| Formula | Space group | Case | Functional | Density of states within about 0.2 eV of the Fermi level [states/eV per atom] |
|---|---|---|---|---|
| HfCuSi2 | P4/nmm | (100) surface, 9.1 Å film | DFT-r2SCAN | 0.456 |